N_O in amorphous In-Ga oxide (In:Ga = 1:2), at an O site originally bonded to Ga at 1.79 Å, Ga at 1.83 Å by DFT-HSE06 (remark: a learned potential made the glass; not checked against measurements, and a related check on crystals missed; a single hole may be bound too weakly; one site in one model) => transition level ε(+1/0) measured down from the CBM 0.80 eV, transition level ε(0/−1) measured down from the CBM 1.00 eV, transition level ε(+1/0) measured from the VBM 2.23 eV, transition level ε(0/−1) measured from the VBM 2.03 eV
diamond (carbon), Sn–O defect pair (Sn_C–O_C), charge -2, atom: C with 3 C at 1.46 to 1.53 Å and 1 Sn at 2.27 Å, 2.0 Å from the defect by HSE06 ΔSCF on r²SCAN geometries (remark: such values missed their lab check) => C 1s BE shift vs. pristine crystal -4.82 eV